Computed values

With DFT-LDA, we obtain for the (001) facet of Ti₄MgO₈ (space group F-43m, No. 216) (4.2 Å thick layer) an electronic density of states near the Fermi level (within about 0.2 eV) of 0.465 states/eV per atom.